Simulation summary

[r²SCAN] AlInSc2 in #65: Sc 3d partial density of states at the Fermi level per eV per Sc atom = 0.80, In 5s partial density of states at the Fermi level per eV per In atom = 0.008, In 5p partial density of states at the Fermi level per eV per In atom = 0.18, Al 3p partial density of states at the Fermi level per eV per Al atom = 0.21
[r2SCAN+U+rVV10] NaTlMnBr4 in P21/m: volume per atom = 30.9 A^3/atom
[r²SCAN] Ru7Ti4Ge6 in #229: Ge NQCC (absolute value) = 15.7 MHz, highest pure quadrupole resonance frequency of germanium = 2.62 MHz
[r²SCAN] In3Ti9O2 in #5: ΔE_f = -0.97 eV per atom